First-principles data

Task: estimate the r2SCAN+rVV10 result for bismuth at the selenium position in GeAsSe in Pnna.
Answer: unpaired electrons (charge +1) 0.0, unpaired electrons (charge 0) 1, unpaired electrons (charge -1) 0.0 and local moment on the Bi atom (charge 0, in its PAW sphere) 0.42 μB

Task: estimate the r²SCAN result for platinum at the zinc position in ordered Mg₀.₂₅Zn₀.₇₅Se in P4̄3m (atomically ordered alloy) (remark: the spin is unsure).
Answer: unpaired electrons (charge 0) 2, unpaired electrons (charge -1) 1, unpaired electrons (charge -2) 0.0, local moment on the Pt atom (charge 0, in its PAW sphere) 0.95 μB and local moment on the Pt atom (charge -1, in its PAW sphere) 0.53 μB